amorphous phase of InGaZnO4 (3 K/ps quench), O atom (bonded to 2 In, 1 Ga and 1 Zn at 1.85 to 2.46 Å), defect-free, melt-quenched sample 8
functional: r²SCAN
remark: such values missed their lab check; a learned potential made the glass
¹⁷O NMR quadrupolar coupling parameter C_Q: 4.49 MHz
asymmetry parameter η of the electric field gradient tensor: 0.63

amorphous multicomponent oxide with In, Ga and Zn cations in a mole ratio of 2:1:2, O atom (bonded to 2 In, 1 Ga and 1 Zn; 2.76 Å from the defect) at an O vacancy (charge 0; the missing O was bonded to 2 Ga and 1 Zn; nearest metals Ga at 1.4 Å, Ga at 1.7 Å, Zn at 2.0 Å, Zn at 3.0 Å and In at 3.2 Å)
functional: LAK on r2SCAN geometries
remark: such values missed their lab check; a learned potential made the glass
¹⁷O NMR quadrupolar coupling parameter C_Q: -2.46 MHz

gas-phase reaction Rh(iPr-amd)(CO)2 + NH3 → Rh(NH2)(CO)2 + HiPr-amd, iPr-amd: N,N'-diisopropylacetamidinato
functional: transition-state theory on ωB97M(2)//PBE0-D3(BJ)
remark: not checked against measurements; the saddle lies below the separated products; the barrier from the reactants' complex may be much higher
decadic logarithm of the rate per molecule (s⁻¹) at T = 200 °C with 100 Pa of the co-reactant: -7.8
decadic logarithm of the rate per molecule (s⁻¹) at T = 300 °C with 100 Pa of the co-reactant: -4.7
decadic logarithm of the rate per molecule (s⁻¹) at T = 400 °C with 100 Pa of the co-reactant: -2.6

gas-phase reaction TeHPh → Te + C6H6
functional: transition-state theory on r2SCAN-D4//PBE0-D3(BJ)
remark: not checked against measurements; the products need a change of spin
log10 of the high-pressure-limit rate constant in s⁻¹ at 200 °C: -0.5
log10 of the high-pressure-limit rate constant in s⁻¹ at 300 °C: 1.8
log10 of the high-pressure-limit rate constant in s⁻¹ at 400 °C: 3.5

baddeleyite (zirconium(IV) oxide), magnesium on the zirconium site, N_defect = 1e20 cm^-3, charge state -2, free-carrier scattering omitted
functional: PBEsol (partly with r2SCAN force constants) + T-matrix and Boltzmann transport
remark: the same calculation in r2SCAN missed its lab check on dopants that give free carriers; the defect's scattering is probably a little low; the host's anharmonic force constants fit less well than usual
mean phonon-defect scattering rate τ⁻¹ at a frequency of 1.5 THz: 4.4 ns⁻¹
mean phonon-defect scattering rate τ⁻¹ at a frequency of 2 THz: 15 ns⁻¹
mean phonon-defect scattering rate τ⁻¹ at a frequency of 3 THz: 69 ns⁻¹
mean phonon-defect scattering rate τ⁻¹ at a frequency of 4 THz: 76 ns⁻¹
mean phonon-defect scattering rate τ⁻¹ at a frequency of 6 THz: 97 ns⁻¹
mean phonon-defect scattering rate τ⁻¹ at a frequency of 8 THz: 95 ns⁻¹

cyclo[C(CH2CH2)CHCHCHCH]_ad + O_ad → cyclo[C(CHCH2)CHCHCHCH]_ad + OH_ad on the (10-11) surface of Ru
functional: harmonic transition-state theory on RPBE//rev-vdW-DF2
remark: only an estimate, as no saddle converged
log10 of the forward rate constant in s⁻¹ at 200 °C, per site at unit coverages: 1.4
log10 of the forward rate constant in s⁻¹ at 300 °C, per site at unit coverages: 3.4
log10 of the forward rate constant in s⁻¹ at 400 °C, per site at unit coverages: 4.9
300 °C reverse rate constant per site at unit coverages, log10(k/s⁻¹): 2.4

amorphous ternary oxide containing gallium and zinc in a mole ratio of 1 to 1, O atom (bonded to 2 Ga and 1 Zn; to 2 Ga and 2 Zn without the defect; 2.59 Å from the defect) at an O vacancy holding two H (charge 0; as two H on metals; the missing O was bonded to 2 Ga and 1 Zn; nearest metals Ga at 1.8 Å, Zn at 1.9 Å, Ga at 2.2 Å, Zn at 3.2 Å and Ga at 3.2 Å)
functional: LAK on r2SCAN geometries
remark: such values missed their lab check; a learned potential made the glass
¹⁷O NMR quadrupolar coupling parameter C_Q: 4.35 MHz

S_Ni defect at a site 1.7 Å under the (100) surface of ferromagnetically ordered Ni, off-site relaxation of S
functional: rev-vdW-DF2
remark: metastable, as the impurity lies over 1 eV lower away from the site
Δz of S from the topmost clean-surface atoms (positive outward): -0.55 angstrom
off-center displacement of S: 1.21 angstrom
minimum S–Ni interatomic distance: 2.07 angstrom
atoms-in-molecules (AIM) charge of sulfur: -0.49 e
change in the slab's magnetic moment: -2.3 μB
maximal displacement magnitude among host atoms: 0.65 angstrom

Si0.5Ge0.5(100)-(2×1), with one H on each dimer atom, reaction Si-H* + MoO2Cl2 → Si-MoO2Cl* + HCl (ligand exchange on a hydrogen-ended surface), 1.22 nm² cell
functional: transition-state theory on HSE06-D3(BJ)//r2SCAN+rVV10
remark: not checked against measurements; one random arrangement of the alloy
log rate (base 10, s⁻¹ per free site) with the gas at 1 Torr as the initial state, at 100 °C: -6.2
log rate (base 10, s⁻¹ per free site) with the gas at 1 Torr as the initial state, at 200 °C: -4.6
log rate (base 10, s⁻¹ per free site) with the gas at 1 Torr as the initial state, at 300 °C: -3.6
log rate (base 10, s⁻¹ per free site) with the gas at 1 Torr as the initial state, at 400 °C: -2.8
log10 of the rate constant in s⁻¹ from the adsorbed state at 100 °C: -2.5
log10 of the rate constant in s⁻¹ from the adsorbed state at 200 °C: 0.8

gaseous SnBr3, name: tin tribromide
functional: binary-encounter-Bethe (BEB) theory on Hartree-Fock orbitals with an ωB97M-V threshold
remark: not checked against measurements
Maxwellian-averaged ionization rate coefficient at an electron temperature of 2 eV: 4.5e-16 m³/s
Maxwellian-averaged ionization rate coefficient at an electron temperature of 3 eV: 3.9e-15 m³/s
Maxwellian-averaged ionization rate coefficient at an electron temperature of 5 eV: 2.5e-14 m³/s
Maxwellian-averaged ionization rate coefficient at an electron temperature of 10 eV: 1.2e-13 m³/s

monoclinic (P21/c) HfO2 with Sn on 6.25% of the cation sites and uncompensated vacancies on 1.56% of the O sites, stress-free, one quasi-random Hf30Sn2O63 cell
functional: HSE06 on r2SCAN+rVV10 geometries
remark: not checked against measurements
highest occupied level relative to that of the polar Pca2_1 phase, aligned at the anions: 0.04 eV
conduction band minimum relative to that of the polar Pca21 phase (aligned at the anions): 0.03 eV

BBB* ⟶ B2* + B* dissociation on the mixed Ru/Si-terminated (110) facet of RuSi (CsCl type)
functional: rev-vdW-DF2
remark: the saddle has no imaginary mode on a rigid slab; the surface itself rearranges
breaking B–B bond length in the transition state: 2.36 angstrom
net Bader charge of the adsorbate at the transition state: -1.54 e
ZPE correction to the forward barrier: -0.05 eV

bare Mo(110), Hf atom (bonded to 2 H and 8 C, and to 3 Mo of the surface) of intact adsorbed HfCp2Me2, coverage 0.89 per nm²
functional: r2SCAN on r2SCAN+rVV10 geometries
remark: partly dissociated, with a bond stretched by over 18%; at best metastable, as a reacted form is lower
Bader charge on Hf in the ground state: 1.72 e
net Bader charge of the core-ionized hafnium atom, core-hole charge included: 1.29 e
adsorbate Bader electron gain in the core-hole state (overstates charge transfer): 1.23

single Bi adatom on a free-standing pristine 1H-NbS2 monolayer, TS for passing through the sheet
functional: rev-vdW-DF2
E_def of the sheet: 5.66 eV

α-AlF3(01-12) at the hexacoordinated surface site, ligand transfer F* + AlCl(CH3)2 → Cl* + AlF(CH3)2, which hands Cl to a top Al atom (originally bonded to 6 F), in-plane supercell area: 1.92 nm2
functional: r2SCAN+rVV10
d(Cl–Al) of the new bond in the product: 2.14 angstrom

one added water molecule (whole or as two hydroxyls) in amorphous In-Zn oxide (In:Zn = 1:5), Fermi level at the conduction band minimum, against water vapour
functional: DD-PBE0
remark: a learned potential made the glass; not checked against measurements, and a related check on crystals missed; without dispersion
standard deviation over sites beside voids of the formation energy (charge 0, as two hydroxyls): 0.59 eV
standard deviation over sites beside voids of the formation energy (charge 0, as a whole molecule): 0.64 eV

amorphous multicomponent oxide with In, Ga and Zn cations in a mole ratio of 5:1:3, In atom (bonded to 6 O; 2.84 Å from the defect) at an O vacancy holding two H (charge +2; as one H on metal and a hydroxyl; the missing O was bonded to 3 In and 1 Zn; nearest metals In at 2.1 Å, In at 2.1 Å, In at 2.6 Å, Zn at 2.7 Å and In at 3.6 Å)
functional: HSE06 on r2SCAN geometries
remark: such values missed their lab check, which had only other elements; a learned potential made the glass; includes a lasting rearrangement of the glass
QCC C_Q for In-115: -205 MHz

aqueous conversion of [NbO(C6H5O2)(OH)2(H2O)] (distorted octahedral, singlet, ligand bound by 1 phenolic O and 1 phenolic OH, protonated at coordinated phenolic O) to [NbO(C6H5O2)(OH)2(H2O)2] (octahedral, singlet, ligand bound by 1 phenolic O, protonated at phenolic O), balanced by liquid water; ligand, in any protonation state: catecholate
functional: ωB97M-V/SMD//B3LYP-D4 with no outer waters
remark: not checked against measurements
standard Gibbs energy difference (products − reactants) at 25 °C: 8.8 kJ/mol

Sr–Ag pair (neutral atoms, isolated), head-on approach along the lowest potential curve found, at the stated c.m. energy
functional: scalar-relativistic r2SCAN
remark: not checked against measurements
r_min at 1 eV: 2.115 angstrom
r_min at 3 eV: 1.957 angstrom
r_min at 10 eV: 1.703 angstrom
r_min at 30 eV: 1.441 angstrom
r_min at 100 eV: 1.155 angstrom
r_min at 300 eV: 0.917 angstrom

TiI2(a) + H(a) → TiI(a) + HI(a) step on the Si termination of TiSi(210) (axis lengths b < c < a)
functional: rev-vdW-DF2
remark: this method puts whole depositions too far uphill
ΔE_rxn (species adsorbed separately): 2.14 eV

Se–Kr pair (neutral atoms, isolated), lowest electronic state found, relative to the separated-atom limit
functional: scalar-relativistic Hartree-Fock
remark: not checked against measurements
interatomic potential at 0.3 Å: 7905.3 eV
interatomic potential at 0.35 Å: 5329.7 eV
interatomic potential at 0.4 Å: 3726.2 eV
interatomic potential at 0.45 Å: 2654.7 eV
interatomic potential at 0.5 Å: 1956.8 eV
interatomic potential at 0.6 Å: 1105.0 eV

CTi2Tl [P63/mmc], r2SCAN-relaxed structure
functional: GGA-PBEsol
Sharvin conductance per unit area through the (0001) plane: 0.165 ×10¹⁵ S/m²
Sharvin conductance per unit area through the (10-10) plane: 0.444 ×10¹⁵ S/m²
Sharvin conductance per unit area through the (11-20) plane: 0.427 ×10¹⁵ S/m²
Sharvin conductance per unit area through the (10-11) plane: 0.438 ×10¹⁵ S/m²

amorphous multicomponent oxide with In, Ga and Zn cations in a mole ratio of 3:2:1, O atom (neighbours Ga at 1.85 Å (which has 3 O), Zn at 1.92 Å (4 O), In at 2.13 Å (5 O); 3.26 Å from the defect) at an O vacancy holding two H (charge +1; as H2; the missing O was bonded to 2 In, 1 Ga and 1 Zn; nearest metals Ga at 2.0 Å, Zn at 2.6 Å, In at 2.8 Å, In at 3.1 Å and In at 3.6 Å)
functional: r²SCAN
remark: not checked against measurements; a learned potential made the glass; it may ionize in a larger cell; this form is never the stable one in HSE06
¹⁷O isotropic hfcc: -97.0 MHz
smallest-magnitude principal value of the ¹⁷O hyperfine tensor: -87.0 MHz
principal ¹⁷O hyperfine coupling constant of intermediate magnitude: -87.0 MHz
principal ¹⁷O hyperfine coupling constant of largest magnitude: -118 MHz

near-interface H interstitial in HfO2/Si(001), 0.3 Å into the Si from interface 1, the upper (001) face of Si against HfO2, bonded to 1 O at charge +1, bonded to 2 Hf at charge -1
functional: HISS
remark: one site in one model; shallow levels aren't counted; its depth differs with its charge
stable charge state throughout the Si band gap: 1 e

TaN (tantalum(III) nitride) [Fm-3m], randomly distributed Ta vacancies, Ta-site fraction 12%, overall site fraction 5.8/100, no phonons, direction-averaged
functional: r2SCAN + Kubo-Greenwood on PBEsol geometries
remark: not checked against measurements; the perfect host distorts too; part may come from the host's own distortion
electrical resistivity in the T → 0 limit: 114 uOhm cm
ratio of residual resistivity ρ_0 to defect content: 20 μΩ cm per % of sites

NiAl [Pm-3m], in tension along [111], other stresses relaxed
functional: r²SCAN
remark: past the first instability in r2SCAN
stiffness of the softest long-wavelength acoustic mode at a tensile strain of 15%: 12.7 GPa
stiffness of the softest long-wavelength acoustic mode at a tensile strain of 17.5%: 8.7 GPa

gaseous CrOF2⁻, quartet, anion of: difluorooxochromium
functional: ωB97X-D3(BJ)
harmonic vibrational wavenumber (mode 1 of 6, in increasing order): 133 1/cm
harmonic vibrational wavenumber (mode 2 of 6, in increasing order): 168 1/cm
harmonic vibrational wavenumber (mode 3 of 6, in increasing order): 242 1/cm
harmonic vibrational wavenumber (mode 4 of 6, in increasing order): 531 1/cm
harmonic vibrational wavenumber (mode 5 of 6, in increasing order): 612 1/cm
harmonic vibrational wavenumber (mode 6 of 6, in increasing order): 975 1/cm

beta-Si3N4 [P63/m], Sb on N's site, in its lowest form at each charge
functional: r²SCAN
remark: not checked against measurements
Ω_rel at q = 0: 15.9 Å3
biaxial strain coefficient of the formation energy, (001) plane, tensile strain positive, charge state q = 0: -388 meV/%
minimum ∂E_form/∂ε over orientations, uniaxial tension along [100] with lateral relaxation, charge state 0: -296 meV/%
strain derivative of the defect formation energy for uniaxial stress along [100] (tensile strain positive), charge state 0, maximum over defect orientations: 107 meV/%

bare Si(100) slab with buckled Si–Si dimers in p(2×2) periodicity, methylsilane adsorbed, 1.18 nm² surface unit cell, gas-phase pressure of 10 Pa
functional: transition-state theory on optB88-vdW//r2SCAN+rVV10
remark: not checked against measurements
log10 of the equilibrium fractional coverage by the intact molecule at 250 °C, ignoring reactions: -6.1

tetragonal P42/nmc Hf0.5Zr0.5O2 with Ti substituting 12.5% of the cations, epitaxially strained to the (111) plane of the polar phase at 0% biaxial strain, in its own lowest-energy orientation, single Hf14Zr14Ti4O64 SQS
functional: r2SCAN+rVV10
remark: the tetragonal cell is distorted, and is tetragonal only on average
effective coordination number of oxygen: 3.0
average bond length l_av of O: 2.095 angstrom

gas-phase dissociation Et2S2⁺ → CH3CHSSCH2CH3 + H⁺, parent molecule: diethyl disulfide
functional: ωB97M-V//ωB97X-D3(BJ)
remark: not checked against measurements
D(0 K): 9.60 eV

an O vacancy near the interface of Al2O3 on Al0.25Ga0.75N(0001), 4.8 Å into the amorphous Al2O3 from interface 1, the Ga face, (0001), of Al0.25Ga0.75N against Al2O3, at a site bonded to 3 Al
functional: TASK
remark: one site in one model; shallow levels aren't counted; a nearby site is lower; a lower state of another sort isn't counted; a lower structure may be missing
stable defect charge at E_F − E_V = 0, with E_V that of Al0.25Ga0.75N: 2 e
thermodynamically stable charge state at E_F = E_CBM in Al0.25Ga0.75N: 0.00 e